Calculated properties

1. Co2FePt3 (#12), (010) slab, film thickness 7.6 Å: EAM (force field) surface energy 2.6 J m-2
2. wurtzite GaP (P63mc), (11-20) surface, 3.9 Å film: GGA-PBEsol surface energy 0.7 J m-2 [experiment: GaP (F-43m): surface energy 1.5 J/m² (single crystal, (110) face, indentation bend fracture)]
3. GaMgO4Sc (#160), (11-20) slab, film thickness 4.9 Å: GGA-PBEsol surface energy 1.4 J m-2
4. CoTi (#221), (110) slab, film thickness 8.3 Å: GGA-PBEsol (remark: doubtful) surface energy 1.9 J m-2
5. wolframite NiO4W, (001) slab, film thickness 4.9 Å: PET-OMat-S (machine-learned potential) surface energy 1.2 J m-2
6. phenacite-type Ge3N4, (0001) slab, film thickness 7.8 Å: MACE-MPA-0+D3(BJ) (machine-learned potential) surface energy 2.1 J m-2
7. hexagonal Pd2Si, (10-10) slab, film thickness 22.4 Å: GGA-PBEsol surface energy 1.7 J m-2
8. Hf2N2O (#139), (101) slab, film thickness 3.7 Å: SevenNet-l3i5+D3(BJ) (machine-learned potential) surface energy 1.0 J m-2
9. GeMgN2 (#156), (11-20) slab, film thickness 11.2 Å: GGA-PBEsol surface energy 1.2 J m-2
10. BaGe2Zr (#31), (100) slab, film thickness 3.9 Å: DFT-LDA surface energy 0.9 J m-2
11. TiAl (P-6m2), (11-20) surface, 8.5 Å film: GGA-PBE (remark: doubtful: it includes the strain energy of another functional's geometry) surface energy 1.5 J m-2
12. O4TiZr (#119), (100) slab, film thickness 7.8 Å: GGA-PBEsol (remark: doubtful: it includes the strain energy of another functional's geometry) surface energy 0.7 J m-2
13. MnP-type GeNi, (010) slab, film thickness 5.2 Å: r²SCAN (remark: doubtful: it includes the strain energy of another functional's geometry) surface energy 1.6 J m-2
14. CoNi2Si6 (#139), (100) slab, film thickness 3.8 Å: GGA-PBEsol surface energy 1.7 J m-2
15. Bi-I, (10-11) slab, film thickness 18.9 Å: GGA-PBE surface energy 0.3 J m-2 [experiment: Bi (phase not stated): mean surface energy 0.55 J/m² (523 K)]
16. clausthalite (PbSe), (001) slab, film thickness 12.2 Å: GGA-PBEsol surface energy 0.2 J m-2
17. GeRu2Si (#123), (110) slab, film thickness 6.3 Å: GGA-PBE (remark: doubtful: it includes the strain energy of another functional's geometry) surface energy 1.4 J m-2
18. CoPd (#166), (11-20) slab, film thickness 9.2 Å: MEAM (force field) surface energy 2.0 J m-2
19. Zn2SSe (Pmc21), (010) surface, 13.7 Å film: GGA-PBE surface energy 0.3 J m-2
20. In3PAsSb (Imm2), (010) surface, 10.9 Å film: GGA-PBEsol surface energy 0.5 J m-2
21. t-HfO2, (100) slab, film thickness 21.6 Å: GGA-PBE surface energy 0.9 J m-2
22. HgSSeZn (#156), (11-20) slab, film thickness 4.0 Å: MACE-MPA-0 (machine-learned potential) surface energy 0.1 J m-2
23. trigonal Te (#152), (0001) slab, film thickness 11.9 Å: WC (remark: doubtful: it includes the strain energy of another functional's geometry) surface energy 0.4 J m-2
24. Br3CuRb (#60), (010) slab, film thickness 6.1 Å: r²SCAN (remark: not the ground state; doubtful: it includes the strain energy of another functional's geometry) surface energy 0.1 J m-2